First-principles data

formula  symmetry  system  functional  result
CaSn₂S₅  Pmmn, #59  atomically thin sheet, 2L  rVV10  CBM effective mass 0.28 mₑ
niobium gallium carbide  R3̄m, #166  In substitutional on Ga, substitution level 1/7  r²SCAN  mean density of states in a window of roughly ±0.4 eV centred on EF 0.462 states/eV per atom
SrAu₂Cu  R3̄m, #166  (101̄0) slab, film thickness 7.7 Å  r²SCAN  surface formation energy 0.98 J/m²
2H delafossite AuAlO₂  -  -  r²SCAN  CBM effective mass 0.57 mₑ
Ba₁₅ZrCa₈Au₈  I4mm, #107  -  HISS  mean density of states in a window of roughly ±0.4 eV centred on EF 0.817 states/eV per atom
K₂LiAgTiS₄  P1, #1  -  r²SCAN  absorption edge at α = 10 μm⁻¹ 2.604 eV; reflectance at 589 nm 19.13 %; RI at 589 nm 2.508; optical constant k at λ = 589 nm 0.315; RI at 193 nm 1.752; optical constant k at λ = 193 nm 1.255
NbCo3Ni3Al  Amm2  -  r²SCAN  cell parameter a 4.149 Å; b 4.990 Å; length of lattice vector c 8.992 Å
Y₂MnAsO₈  I4̄m2, #119  -  r²SCAN  total magnetic moment per atom 0.17 μB/atom
InAlS₃  Cmc2₁, #36  atomically thin sheet, 1 ML  HSE06+D3  nearest-neighbor distance averaged over all atoms 2.307 Å; thickness t measured between outermost atomic centres 7.131 Å; cell parameter a 3.749 Å; b 6.133 Å
Pt3SSe3Te2  Cm  neutral Se-on-Te antisite (site 1 of 2), 27-atom cell, from the pure elements  r2SCAN+D3(BJ)  formation enthalpy 0.00 eV
strontium tungstate  -  (010)-oriented slab, around 12 Å in thickness, indices relative to the ordered structure's axes  HISS  electron affinity (EA) 2.56 eV
diindium pentatelluride(II)  -  atomically thin sheet, 2L  rVV10  valence band maximum below the vacuum level 5.11 eV